DFT results

When one Ne atom in amorphous TiSi$_2$O$_6$ network (most favorable site in one cell, center to nearest glass atom 3.03 Å before insertion, shortest contact after insertion 3.03 Å for Ne–O, no thermal motion) is calculated with r2SCAN+rVV10 (remark: a learned potential made the glass), the Bader charge of Ne is -0.01 e, the largest displacement of an atom of the glass is 0.03 Å and the strain energy of the glass is 0.00 eV.
When one Ne atom in amorphous Sc2O3 (at one cell's bottleneck, in a ring of 4 Sc and 4 O atoms, centred 1.92 Å from the nearest atom of the undisturbed glass, closest contact Ne to O 2.16 Å, at the transition state) is calculated with r2SCAN+rVV10 (remark: a learned potential made the glass), the Bader charge of Ne is -0.07 e, the largest displacement of an atom of the glass is 0.35 Å and the strain energy of the glass is 0.62 eV.
We ran r2SCAN+rVV10 on one Ne atom in amorphous ZnSnO$_3$ network (at the transition state in the bottleneck of one simulation cell, centered 1.04 Å from the nearest atom of the unperturbed glass, shortest contact Ne···Zn 2.11 Å) (remark: a learned potential made the glass; bonds of the glass change; the gas only turns or shifts at the saddle) and found that its Bader charge of Ne is -0.05 e, its largest displacement of an atom of the glass is 1.24 Å, its strain energy of the glass is 1.27 eV and its strain energy that stays once the gas is removed is 0.25 eV.
We ran r2SCAN+rVV10 on one Ne atom in amorphous Al$_3$O$_3$N network (most favorable site in one cell, center to nearest glass atom 2.22 Å before insertion, shortest contact after insertion 2.39 Å for Ne–O, no thermal motion) (remark: a learned potential made the glass) and found that its Bader charge of Ne is -0.06 e, its largest displacement of an atom of the glass is 0.18 Å and its strain energy of the glass is 0.11 eV.